Calculated properties

| Compound | Space group | Theory | Result |
|---|---|---|---|
| Ta2MnVPt4 | Cmmm | HISS | theoretical band gap 0.0 eV |
| cubic RbYRuH₆ | F-43m | DFT (PBEsol) | theoretical smallest direct gap 2.147 eV |